First-principles data

r2SCAN+D3(BJ)-ATM run on Ga2TeSe (R3m), sheet, 1 layer (remark: doubtful) finished: electron affinity (EA) = 3.61 eV